At the r2SCAN+rVV10 level, an O dangling bond (backed by three Hf) with Cl in place of the O near the interface of amorphous HfO2 on monolayer WS2 (1.9 Å into the amorphous HfO2 from interface 1) (remark: one site in one model; shallow levels aren't counted) shows an energetically favoured defect charge q throughout the energy gap of single-layer WS2 of 0.00 e.